Simulation summary

180° DW on (010) in o-ZrO2 (Pca21), with the tetragonal pattern reversed and the polar layers in register, which is locally Pbca, strained across the polar axis by 0% along a and -1.5% along b by r²SCAN+rVV10 => mean bond distance around Zr atoms in the domain interior 2.154 Å, average bond length of Zr at the domain wall 2.152 Å, Zr mean bond length (moving domain wall, transition state) 2.191 Å
gas-phase dissociative electron attachment e⁻ + MoCpCl → MoCl⁻ + Cp by r²SCAN-D4//ωB97X-D3(BJ) (remark: not checked against measurements; a ground state's spin is unsure) => thermochemical onset at 0 K 2.42 eV
silanol-terminated SiO2 (α-cristobalite, (101) face) with 4.9 single ≡Si–OH sites per nm², C atom (in a molecule with no bond to the surface; bonded to 2 H and 2 C; C-C 1.52 to 1.53 Å) of intact adsorbed BuPO3H2, areal coverage of 0.61 per square nanometer by r²SCAN ΔSCF on r²SCAN+rVV10 geometries (remark: its lab check passed, but had no case like this) => C 1s core-level binding energy (CLBE, from the surface's pre-adsorption vacuum level, aligned to one measured peak) 290.34 eV
Sc-doped antipolar orthorhombic Pbca ZrO2 with 6.25% Sc on the cation sites and 1.56% charge-compensating O vacancies on the O sites, in-plane cell vectors of the polar phase's (111) plane scaled by -2% biaxial strain, own orientation of lowest energy, one special quasi-random Zr30Sc2O63 cell by r²SCAN+rVV10 => cell volume divided by the number of cation sites 32.97 Å³, σ∥ (mean in-plane stress, tensile positive) -7.4 GPa